First-principles data

With r2SCAN ΔSCF on r2SCAN+rVV10 geometries, we obtain for a surface N atom (bonded to 2 H and Si, and to Ga of the adsorbate; donating an H bond to N; level with the adsorbate-free surface's top heavy atom) beside intact adsorbed GaEt3 on β-Si3N4(0001) with 6.0 NH2 and 6.0 NH per nm² (coverage 0.67 per nm²) (remark: its lab check passed, but had no case like this) a N 1s core-electron binding energy (CEBE) from the adsorbate-free substrate's vacuum level on a scale anchored to one measured line of 402.49 eV, a binding energy offset of the nitrogen 1s photoemission peak from the substrate's own peak of 2.07 eV, an initial-state component of the N 1s binding energy shift with respect to the substrate line of 1.49 eV and a final-state component of the N 1s CLS (referenced to the substrate line) of 0.58 eV. With PBEsol ΔSCF on r2SCAN+rVV10 geometries, we obtain for an N atom (in C2H6N; bonded to 2 C, and to Si of the surface) of reacted SiH(NMe2)3 (split into C4H13N2Si (on O) and C2H6N (on Si)) on dried amorphous SiO2, with strained, exposed Si and 1.4 free OH per nm² (coverage 0.69 per nm²) (remark: its lab check passed, but had no case like this; one small patch, and a learned potential made the glass; the surface is metastable, as it has a lower form; other products may be lower) a N 1s core-electron binding energy (CEBE) from the adsorbate-free substrate's vacuum level on a scale anchored to one measured line of 404.62 eV.